Relaxed structures from a DFT study of CH2NH2 adsorbed on Al/Cu-terminated θ-CuAl2(101)

They can include metastable forms and reference structures, such as a clean host or a free molecule. Learned potentials proposed many of the starting structures, and made any amorphous part.

A slab (Al48CCu24H4N), relaxed in rev-vdW-DF2 with the first 30 atoms held:
78
Lattice="12.0884 0 0 -3.0221 11.6434 0 0 0 22.5" pbc="T T F"
Al 3.979 2.763 6
Al 10.023 2.763 6
Al 0.957 6.644 6
Al 7.001 6.644 6
Al -2.065 10.525 6
Al 3.979 10.525 6
Cu 0 1.254 6.348
Cu 6.044 1.254 6.348
Cu 3.022 5.135 6.348
Cu 9.066 5.135 6.348
Cu 0 9.016 6.348
Cu 6.044 9.016 6.348
Al 0.957 3.626 6.696
Al 7.001 3.626 6.696
Al 3.979 7.507 6.696
Al 10.023 7.507 6.696
Al 0.957 11.388 6.696
Al 7.001 11.388 6.696
Al 2.065 1.235 7.896
Al 8.11 1.235 7.896
Al -0.957 5.116 7.896
Al 5.088 5.116 7.896
Al 2.065 8.997 7.896
Al 8.11 8.997 7.896
Cu 3.022 3.607 8.244
Cu 9.066 3.607 8.244
Cu 0 7.488 8.244
Cu 6.044 7.488 8.244
Cu 3.022 11.369 8.244
Cu 9.066 11.369 8.244
Al 5.082 2.089 8.592
Al 11.106 2.074 8.582
Al 2.025 5.947 8.573
Al 8.085 5.962 8.591
Al -0.967 9.842 8.636
Al 5.051 9.84 8.593
Al 0.949 3.568 9.739
Al 3.995 7.424 9.668
Al 7.002 11.324 9.742
Al 0.978 11.365 9.738
Al 7.019 3.571 9.761
Al 10.015 7.444 9.761
Cu 9.042 2.043 10.13
Cu 2.999 2.055 10.12
Cu -0.042 5.916 10.138
Cu 6.029 5.926 10.148
Cu 3.021 9.803 10.223
Cu 9.02 9.8 10.158
Al 7.027 0.444 10.533
Al 0.95 0.514 10.481
Al 4.018 4.351 10.485
Al 9.998 4.377 10.506
Al 0.912 8.264 10.505
Al 6.889 8.298 10.576
Al 11.092 2.012 11.628
Al 1.99 5.749 11.62
Al 8.05 5.893 11.639
Al 5.024 1.971 11.655
Al -1.022 9.807 11.703
Cu 2.993 7.982 11.852
Cu 2.984 0.471 11.996
Cu 9.131 0.461 12.007
Cu -0.026 4.3 12.032
Cu 6.073 4.279 12.029
Cu 9.071 8.197 12.034
Al 4.928 9.774 11.955
Al 7.702 2.49 12.338
Al 1.672 2.565 12.332
Al -1.387 6.396 12.339
Al 4.705 6.355 12.341
Al 7.688 10.29 12.332
Al 1.69 10.436 12.29
N 4.171 10.183 13.861
C 2.683 10.037 14.028
H 4.438 11.173 13.976
H 2.483 8.993 14.32
H 4.683 9.668 14.591
H 2.33 10.678 14.853

A slab (Al48CCu24H4N), relaxed in rev-vdW-DF2 with the first 30 atoms held:
78
Lattice="12.0884 0 0 -3.0221 11.6434 0 0 0 22.5" pbc="T T F"
Al 3.979 2.763 6
Al 10.023 2.763 6
Al 0.957 6.644 6
Al 7.001 6.644 6
Al -2.065 10.525 6
Al 3.979 10.525 6
Cu 0 1.254 6.348
Cu 6.044 1.254 6.348
Cu 3.022 5.135 6.348
Cu 9.066 5.135 6.348
Cu 0 9.016 6.348
Cu 6.044 9.016 6.348
Al 0.957 3.626 6.696
Al 7.001 3.626 6.696
Al 3.979 7.507 6.696
Al 10.023 7.507 6.696
Al 0.957 11.388 6.696
Al 7.001 11.388 6.696
Al 2.065 1.235 7.896
Al 8.11 1.235 7.896
Al -0.957 5.116 7.896
Al 5.088 5.116 7.896
Al 2.065 8.997 7.896
Al 8.11 8.997 7.896
Cu 3.022 3.607 8.244
Cu 9.066 3.607 8.244
Cu 0 7.488 8.244
Cu 6.044 7.488 8.244
Cu 3.022 11.369 8.244
Cu 9.066 11.369 8.244
Al 5.085 2.082 8.593
Al 11.133 2.098 8.586
Al 2.02 5.955 8.595
Al 8.105 5.954 8.616
Al -0.968 9.846 8.6
Al 5.067 9.84 8.591
Al 3.987 7.441 9.748
Al 10.005 7.465 9.739
Al 7 11.344 9.742
Al 0.966 3.571 9.817
Al 7.019 3.563 9.77
Al 0.985 11.319 9.758
Cu 3.027 2.027 10.135
Cu 9.055 2.051 10.138
Cu 3.012 9.801 10.143
Cu 9.04 9.829 10.11
Cu -0.035 5.943 10.227
Cu 6.048 5.93 10.151
Al 1.01 0.479 10.462
Al 7.002 0.502 10.507
Al 4.04 4.344 10.495
Al 10.066 4.394 10.538
Al 0.97 8.277 10.489
Al 6.98 8.293 10.491
Al 2.093 5.878 11.549
Al 11.123 1.929 11.568
Al 5.051 2.001 11.659
Al 8.139 5.939 11.661
Al -1.056 9.807 11.696
Al 5.032 9.776 11.67
Cu 3.088 0.385 12.029
Cu 9.078 0.443 12.029
Cu 6.099 4.327 12.042
Cu 3.06 8.186 12.033
Cu 9.002 8.265 11.991
Cu 0.084 4.217 12.098
Al 7.712 2.518 12.346
Al 4.728 6.426 12.34
Al -0.987 7.101 12.29
Al 7.703 10.332 12.338
Al 1.717 2.414 12.353
Al 1.705 10.268 12.367
N -0.621 4.855 13.937
H 10.471 4.61 13.961
C -0.461 6.335 14.07
H 0.607 6.544 14.249
H -0.178 4.344 14.709
H -1.033 6.738 14.923

A slab (Al48CCu24H4N), relaxed in rev-vdW-DF2 with the first 30 atoms held:
78
Lattice="12.0884 0 0 -3.0221 11.6434 0 0 0 22.5" pbc="T T F"
Al 3.979 2.763 6
Al 10.023 2.763 6
Al 0.957 6.644 6
Al 7.001 6.644 6
Al -2.065 10.525 6
Al 3.979 10.525 6
Cu 0 1.254 6.348
Cu 6.044 1.254 6.348
Cu 3.022 5.135 6.348
Cu 9.066 5.135 6.348
Cu 0 9.016 6.348
Cu 6.044 9.016 6.348
Al 0.957 3.626 6.696
Al 7.001 3.626 6.696
Al 3.979 7.507 6.696
Al 10.023 7.507 6.696
Al 0.957 11.388 6.696
Al 7.001 11.388 6.696
Al 2.065 1.235 7.896
Al 8.11 1.235 7.896
Al -0.957 5.116 7.896
Al 5.088 5.116 7.896
Al 2.065 8.997 7.896
Al 8.11 8.997 7.896
Cu 3.022 3.607 8.244
Cu 9.066 3.607 8.244
Cu 0 7.488 8.244
Cu 6.044 7.488 8.244
Cu 3.022 11.369 8.244
Cu 9.066 11.369 8.244
Al 5.061 2.082 8.588
Al 11.091 2.068 8.573
Al 2.034 5.961 8.59
Al 8.106 5.964 8.644
Al -0.967 9.85 8.586
Al 5.062 9.836 8.582
Al 0.977 3.548 9.671
Al 3.98 7.448 9.743
Al 6.991 11.332 9.738
Al 6.992 3.563 9.76
Al 10.058 7.483 9.755
Al 0.972 11.334 9.754
Cu 3.008 2.048 10.146
Cu 9.022 2.034 10.14
Cu 2.997 9.804 10.131
Cu 9.035 9.815 10.121
Cu 0.01 5.92 10.219
Cu 5.999 5.918 10.156
Al 0.988 0.472 10.479
Al 6.975 0.495 10.505
Al 9.961 4.388 10.505
Al 0.978 8.215 10.535
Al 6.995 8.272 10.484
Al 3.854 4.425 10.594
Al 11.042 1.86 11.629
Al 5.029 2.015 11.635
Al -1.016 9.752 11.625
Al 5.041 9.764 11.633
Al 8.047 5.93 11.719
Cu -0.064 4.101 11.841
Cu 3.048 0.405 12.023
Cu 9.033 0.409 12.032
Cu 6.049 4.32 12.034
Al 1.919 5.927 11.953
Cu 3.067 8.223 12.02
Cu 9.043 8.223 11.996
Al 1.647 2.458 12.325
Al 7.679 2.515 12.338
Al 4.685 6.433 12.327
Al -1.294 6.532 12.303
Al 1.659 10.267 12.334
Al 7.713 10.317 12.33
N 1.18 5.987 13.894
C -0.169 6.648 14
H 0.01 7.729 14.122
H 1.105 5.004 14.193
H 1.862 6.438 14.519
H -0.696 6.299 14.902

A slab (Al48CCu24H4N), relaxed in rev-vdW-DF2 with the first 30 atoms held:
78
Lattice="12.0884 0 0 -3.0221 11.6434 0 0 0 22.5" pbc="T T F"
Al 3.979 2.763 6
Al 10.023 2.763 6
Al 0.957 6.644 6
Al 7.001 6.644 6
Al -2.065 10.525 6
Al 3.979 10.525 6
Cu 0 1.254 6.348
Cu 6.044 1.254 6.348
Cu 3.022 5.135 6.348
Cu 9.066 5.135 6.348
Cu 0 9.016 6.348
Cu 6.044 9.016 6.348
Al 0.957 3.626 6.696
Al 7.001 3.626 6.696
Al 3.979 7.507 6.696
Al 10.023 7.507 6.696
Al 0.957 11.388 6.696
Al 7.001 11.388 6.696
Al 2.065 1.235 7.896
Al 8.11 1.235 7.896
Al -0.957 5.116 7.896
Al 5.088 5.116 7.896
Al 2.065 8.997 7.896
Al 8.11 8.997 7.896
Cu 3.022 3.607 8.244
Cu 9.066 3.607 8.244
Cu 0 7.488 8.244
Cu 6.044 7.488 8.244
Cu 3.022 11.369 8.244
Cu 9.066 11.369 8.244
Al 5.081 2.102 8.589
Al 11.113 2.079 8.595
Al 2.071 5.977 8.591
Al 8.105 5.959 8.588
Al -0.963 9.83 8.614
Al 5.054 9.841 8.583
Al 0.964 3.58 9.749
Al 0.942 11.38 9.686
Al 7.029 3.555 9.769
Al 10.04 7.437 9.765
Al 3.983 7.459 9.83
Al 7.01 11.323 9.757
Cu 9.054 2.033 10.148
Cu 2.995 2.059 10.124
Cu -0.005 5.931 10.145
Cu 6.048 5.906 10.131
Cu 2.999 9.815 10.179
Cu 9.072 9.807 10.151
Al 0.944 0.513 10.495
Al 6.996 0.496 10.508
Al 4.021 4.351 10.48
Al 10.032 4.373 10.509
Al 7.063 8.22 10.498
Al 1.001 8.265 10.534
Al 5.115 9.749 11.533
Al 2.058 5.853 11.588
Al 5.002 1.986 11.681
Al 11.074 1.999 11.67
Al 8.073 5.873 11.655
Al -0.944 9.792 11.674
Cu 9.086 0.409 12.046
Cu 2.98 0.473 12.001
Cu 0.023 4.316 12.03
Cu 6.088 4.271 12.034
Cu 9.121 8.199 12.041
Cu 3.086 8.191 12.155
Al 1.805 10.6 12.219
Al 1.653 2.538 12.34
Al 4.715 6.325 12.332
Al -1.354 6.391 12.346
Al 7.749 10.298 12.343
Al 7.708 2.478 12.359
C 2.619 8.879 14.002
N 2.612 10.395 14.002
H 3.577 10.756 13.972
H 1.609 8.553 14.29
H 3.333 8.503 14.748
H 2.15 10.824 14.816

A slab (Al48CCu24H4N), relaxed in rev-vdW-DF2 with the first 30 atoms held:
78
Lattice="12.0884 0 0 -3.0221 11.6434 0 0 0 22.5" pbc="T T F"
Al 3.979 2.763 6
Al 10.023 2.763 6
Al 0.957 6.644 6
Al 7.001 6.644 6
Al -2.065 10.525 6
Al 3.979 10.525 6
Cu 0 1.254 6.348
Cu 6.044 1.254 6.348
Cu 3.022 5.135 6.348
Cu 9.066 5.135 6.348
Cu 0 9.016 6.348
Cu 6.044 9.016 6.348
Al 0.957 3.626 6.696
Al 7.001 3.626 6.696
Al 3.979 7.507 6.696
Al 10.023 7.507 6.696
Al 0.957 11.388 6.696
Al 7.001 11.388 6.696
Al 2.065 1.235 7.896
Al 8.11 1.235 7.896
Al -0.957 5.116 7.896
Al 5.088 5.116 7.896
Al 2.065 8.997 7.896
Al 8.11 8.997 7.896
Cu 3.022 3.607 8.244
Cu 9.066 3.607 8.244
Cu 0 7.488 8.244
Cu 6.044 7.488 8.244
Cu 3.022 11.369 8.244
Cu 9.066 11.369 8.244
Al 5.076 2.088 8.596
Al 11.114 2.079 8.592
Al 2.074 5.982 8.593
Al 8.105 5.96 8.588
Al -0.965 9.837 8.608
Al 5.042 9.837 8.581
Al 0.959 3.585 9.742
Al 7.007 11.323 9.742
Al 0.936 11.354 9.721
Al 7.033 3.549 9.757
Al 4.007 7.442 9.821
Al 10.042 7.441 9.767
Cu 9.055 2.035 10.14
Cu 2.994 2.066 10.107
Cu -0.001 5.937 10.142
Cu 6.055 5.893 10.133
Cu 9.065 9.807 10.143
Cu 2.986 9.814 10.221
Al 0.92 0.538 10.484
Al 6.995 0.508 10.504
Al 4.029 4.345 10.464
Al 10.029 4.382 10.505
Al 7.069 8.206 10.498
Al 1.011 8.269 10.575
Al 5.142 9.786 11.48
Al 2.063 5.828 11.593
Al -0.952 9.82 11.638
Al 4.984 1.999 11.705
Al 11.071 2.018 11.674
Al 8.073 5.869 11.659
Cu 9.107 0.422 12.034
Cu 2.938 0.5 11.976
Cu 6.112 4.235 12.025
Cu 0.015 4.325 12.027
Cu 9.12 8.202 12.04
Cu 3.175 8.111 12.107
Al 1.66 2.571 12.336
Al -1.353 6.398 12.344
Al 7.754 10.302 12.334
Al 1.913 10.82 12.274
Al 7.742 2.483 12.366
Al 4.73 6.228 12.357
N 3.059 8.852 14.05
C 2.185 10.065 14.117
H 4.022 9.097 14.3
H 1.178 9.742 14.425
H 2.77 8.132 14.721
H 2.537 10.787 14.871
